Computed values

Crystal  System  Method  Remark  Intrinsic coercive field from max. dE/dP along the path, forward switching [MV/cm]  Intrinsic coercive field from max. dE/dP along the path, backward switching [MV/cm]
Lu-doped wurtzite AlN with Lu on 33.3% of cation sites  ε = +3% (biaxial), (0001) film, Al₃₂Lu₁₆N₄₈ SQS supercell, collective wurtzite-to-wurtzite inversion via the layered-hexagonal geometry  DFT (LDA)  the same calculation in r2SCAN+rVV10 missed its lab check; real films switch at far lower fields  14.0  13.9
wurtzite ZnO with Mg on 33.3% of the cation sites  (0001) film at 0% biaxial strain, one quasi-random Zn32Mg16O48 cell, uniform polarization reversal through the layered hexagonal structure  DFT-PBEsol  the same calculation in r2SCAN+rVV10 missed its lab check; real films switch at far lower fields  23.0  23.1
polar orthorhombic (Pca21) HfO2 with Mg on 3.12% of the cation sites and compensating vacancies on 1.56% of the O sites  (001) film at +1% biaxial strain, one quasi-random Hf31MgO63 cell, uniform polarization reversal with the polar and spacer layers swapping roles  DFT-PBEsol  the same calculation in r2SCAN+rVV10 missed its lab check; real films switch at far lower fields  26.2  28.2
ZrO₂ (polar orthorhombic, Pca2_1) co-doped with La on 3.12% and Y on 3.12% of cation sites, with charge-compensating vacancies on 1.56% of the O sublattice  zero pressure, single Zr₃₀LaYO₆₃ SQS realization, uniform (no nucleation or domain walls) switching through the tetragonal phase  DFT (LDA)  the same calculation in r2SCAN+rVV10 missed its lab check; real films switch at far lower fields  9.1  7.2
Ga,Nb-codoped polar orthorhombic HfO₂ (Pca2₁) with 12.5% Ga and 12.5% Nb on the cation sites  σ = 0, one Hf₂₄Ga₄Nb₄O₆₄ SQS supercell, coherent polarization reversal with polar/spacer layer exchange  r²SCAN+rVV10  this method missed its lab check; real films switch at far lower fields  10.2  7.0
wurtzite Al₀.₆₇Sc₀.₃₃N in which Be replaces 12.5% of the cations and 4.17% of the N sites are left vacant for charge compensation  0 GPa, one Al₂₆Sc₁₆Be₆N₄₆ quasirandom supercell, spatially uniform +P to −P switching through P6_3/mmc  DFT (LDA)  the same calculation in r2SCAN+rVV10 missed its lab check; real films switch at far lower fields  9.3  8.8
wurtzite Al0.67Sc0.33N with B on 4.17% of the cation sites  stress-free, one quasi-random Al30Sc16B2N48 cell, uniform polarization reversal through the layered hexagonal structure  r²SCAN+rVV10  this method missed its lab check; real films switch at far lower fields  16.2  15.6
polar Pca2₁ phase of Hf₀.₅Zr₀.₅O₂ with 3.12 cat.% Ce  σ = 0, one Zr₁₆Hf₁₅CeO₆₄ SQS supercell, coherent polarization reversal with polar/spacer layer exchange  DFT-r2SCAN  the same calculation in r2SCAN+rVV10 missed its lab check; another path to the same state is lower; real films switch at far lower fields  13.2  12.9
polar orthorhombic (Pca21) Hf0.25Zr0.75O2 with Ge on 6.25% of the cation sites  stress-free, one quasi-random Zr23Hf7Ge2O64 cell, uniform polarization reversal with oxygen crossing the cation planes, through Pbcm  DFT-PBEsol  the same calculation in r2SCAN+rVV10 missed its lab check; real films switch at far lower fields  16.9  17.0
Y,Ta-codoped polar orthorhombic ZrO₂ (Pca2₁) with 6.25% Y and 6.25% Ta on the cation sites  (001) film with εxx = εyy = +2% in the film plane, one Zr₂₈Y₂Ta₂O₆₄ SQS supercell, homogeneous reversal via space group Pbcm, O atoms traversing the cation planes  DFT-PBEsol  the same calculation in r2SCAN+rVV10 missed its lab check; real films switch at far lower fields  14.2  14.4
polar orthorhombic (Pca21) HfO2 with Ni on 3.12% of the cation sites and compensating vacancies on 1.56% of the O sites  stress-free, one quasi-random Hf31NiO63 cell, uniform polarization reversal with the polar and spacer layers swapping roles  r²SCAN+rVV10  this method missed its lab check; another path to the same state is lower; real films switch at far lower fields  17.9  15.3
polar orthorhombic (Pca21) ZrO2 with Ga on 3.12% of the cation sites, Sc on 3.12% of the cation sites and compensating vacancies on 1.56% of the O sites  stress-free, one quasi-random Zr30GaScO63 cell, uniform polarization reversal with the polar and spacer layers swapping roles  DFT (LDA)  the same calculation in r2SCAN+rVV10 missed its lab check; real films switch at far lower fields  9.1  6.4
polar orthorhombic (Pca21) ZrO2  (111) film at +3% biaxial strain, uniform polarization reversal through the tetragonal structure  DFT-PBEsol  the same calculation in r2SCAN+rVV10 missed its lab check; the tetragonal structure is no minimum here, so the path may pass by others; real films switch at far lower fields  4.8  4.8
polar Pca2₁ phase of ZrO₂ with 6.25 cat.% Si  Zr₃₀Si₂O₆₄ SQS (one configuration), (111) film strained biaxially by 0%, collective polarization reversal with role reversal of polar and spacer layers  DFT (LDA)  the same calculation in r2SCAN+rVV10 missed its lab check; real films switch at far lower fields  9.2  7.1
Sc-doped wurtzite AlN with Sc on 16.7% of cation sites  ε = +2% (biaxial), (0001) film, Al₄₀Sc₈N₄₈ SQS supercell, collective wurtzite-to-wurtzite inversion via the layered-hexagonal geometry  DFT (LDA)  the same calculation in r2SCAN+rVV10 missed its lab check; real films switch at far lower fields  18.0  18.0
ZrO₂ (polar orthorhombic, Pca2_1) co-doped with Y on 6.25% and Ti on 3.12% of cation sites, with charge-compensating vacancies on 1.56% of the O sublattice  σ = 0, one Zr₂₉Y₂TiO₆₃ SQS supercell, coherent polarization reversal with polar/spacer layer exchange  r²SCAN+rVV10  this method missed its lab check; real films switch at far lower fields  6.7  6.2
polar Pca2₁ phase of ZrO₂ with 3.12 cat.% Te  σ = 0, one Zr₃₁TeO₆₄ SQS supercell, coherent polarization reversal with polar/spacer layer exchange  r²SCAN+rVV10  this method missed its lab check; another path to the same state is lower; real films switch at far lower fields  16.8  16.8
Y,Nb-codoped polar orthorhombic ZrO₂ (Pca2₁) with 6.25% Y and 6.25% Nb on the cation sites  σ = 0, one Zr₂₈Y₂Nb₂O₆₄ SQS supercell, coherent polarization reversal with polar/spacer layer exchange  DFT-r2SCAN  the same calculation in r2SCAN+rVV10 missed its lab check; real films switch at far lower fields  7.7  8.9
ZrO₂ (polar orthorhombic, Pca2_1) co-doped with Al on 3.12% and Ga on 3.12% of cation sites, with charge-compensating vacancies on 1.56% of the O sublattice  σ = 0, one Zr₃₀AlGaO₆₃ SQS supercell, coherent polarization reversal with polar/spacer layer exchange  r²SCAN+rVV10  this method missed its lab check; real films switch at far lower fields  5.8  3.4
Pca21-phase HfO₂ with scandium on 6.25% of its cation sites, 1.56% of its O sites vacant to compensate and a further 3.12% vacant without compensation  zero stress, single Hf₃₀Sc₂O₆₁ SQS, homogeneous polarization switching via Pbcm, O ions crossing the cation planes  DFT-r2SCAN  the same calculation in r2SCAN+rVV10 missed its lab check; real films switch at far lower fields  18.6  17.9
Pca2₁ ZrO₂ with 12.5% Nb on cation sites and 6.25% N on anion sites  zero stress, single Zr₂₈Nb₄O₆₀N₄ SQS, homogeneous polarization switching via Pbcm, O ions crossing the cation planes  DFT-r2SCAN  the same calculation in r2SCAN+rVV10 missed its lab check; real films switch at far lower fields  13.0  13.0
Ga-doped wurtzite AlN with Ga on 50% of cation sites  0 GPa, one Al₂₄Ga₂₄N₄₈ quasirandom supercell, spatially uniform +P to −P switching through P6_3/mmc  DFT-r2SCAN  the same calculation in r2SCAN+rVV10 missed its lab check; real films switch at far lower fields  42.6  42.7
polar orthorhombic (Pca21) Hf0.5Zr0.5O2 with Ti on 25% of the cation sites  stress-free, one quasi-random Hf12Zr12Ti8O64 cell, uniform polarization reversal with oxygen crossing the cation planes, through Pbcm  r²SCAN+rVV10  this method missed its lab check; real films switch at far lower fields  12.5  12.5
ZrO₂:Gd (Pca2₁, 6.25% cation-site substitution, 1.56% of O sites vacant for charge balance)  Zr₃₀Gd₂O₆₃ SQS (one configuration), (001) film strained biaxially by +3%, collective polarization reversal with role reversal of polar and spacer layers  r²SCAN+rVV10  this method missed its lab check; the path passes a structure below both polar states; real films switch at far lower fields  20.1  31.7
ZrO₂:Ba (Pca2₁, 3.12% cation-site substitution, 1.56% of O sites vacant for charge balance)  zero stress, single Zr₃₁BaO₆₃ SQS, homogeneous polarization switching via Pbcm, O ions crossing the cation planes  r²SCAN+rVV10  this method missed its lab check; real films switch at far lower fields  14.1  14.1
Lu-doped wurtzite AlN with Lu on 16.7% of cation sites  0 GPa, one Al₄₀Lu₈N₄₈ quasirandom supercell, spatially uniform +P to −P switching through P6_3/mmc  r²SCAN+rVV10  this method missed its lab check; real films switch at far lower fields  25.2  25.0
polar orthorhombic (Pca21) Hf0.5Zr0.5O2 with Fe on 18.8% of the cation sites and compensating vacancies on 4.69% of the O sites  stress-free, one quasi-random Hf13Zr13Fe6O61 cell, uniform polarization reversal with oxygen crossing the cation planes, through Pbcm  r²SCAN+rVV10  this method missed its lab check; an electronic state is unsure; real films switch at far lower fields  13.4  12.1
Hf₀.₅Zr₀.₅O₂ (polar orthorhombic, Pca2_1) co-doped with Gd on 3.12% and Sc on 3.12% of cation sites, with charge-compensating vacancies on 1.56% of the O sublattice  zero pressure, single Hf₁₅Zr₁₅GdScO₆₃ SQS realization, uniform (no nucleation or domain walls) switching through the tetragonal phase  DFT-PBEsol  the same calculation in r2SCAN+rVV10 missed its lab check; real films switch at far lower fields  9.2  8.3
polar Pca2₁ phase of Hf₀.₅Zr₀.₅O₂ with 9.38 cat.% Ce  zero stress, single Zr₁₅Hf₁₄Ce₃O₆₄ SQS, homogeneous polarization switching via Pbcm, O ions crossing the cation planes  r²SCAN+rVV10  this method missed its lab check; real films switch at far lower fields  14.7  14.7
ferroelectric orthorhombic phase of HfO₂ with 50% Zr on cation sites, the dopants filling neighbouring cation layers perpendicular to [100] one after another  uniform P → −P switching, O through the cation planes via Pbcm, unstressed Hf₁₆Zr₁₆O₆₄ cell  r²SCAN+rVV10  this method missed its lab check; real films switch at far lower fields  15.5  15.5
polar ZrO₂ (Pca2_1, No. 29) with 12.5% overall cation-site Y occupancy built up by successively filling adjacent cation layers parallel to the bc plane and 3.12% of the O positions left empty to compensate  unclamped Zr₂₈Y₄O₆₂ supercell, homogeneous polarization inversion that interconverts the polar and nonpolar layers  DFT-PBEsol  the same calculation in r2SCAN+rVV10 missed its lab check; the polar phase is strongly distorted; real films switch at far lower fields  6.6  4.7
polar orthorhombic (Pca21) HfO2 with Ti on 9.38% of the cation sites  stress-free, one quasi-random Hf29Ti3O64 cell, uniform polarization reversal through the tetragonal structure  DFT (LDA)  the same calculation in r2SCAN+rVV10 missed its lab check; the tetragonal structure is distorted; real films switch at far lower fields  13.5  19.7